DFT results

Crystal	Case	Theory	Remark	Energy difference from the polar Pca2_1 film, E − E_film(Pca2_1) [meV per formula unit]
HfO2 in the orthorhombic Pbcn structure	in-plane lattice fixed to the polar phase's (001) plane at -1% biaxial strain, most stable orientation of this phase	RPA@r2SCAN on r2SCAN+rVV10 geometries	not checked against measurements	56.6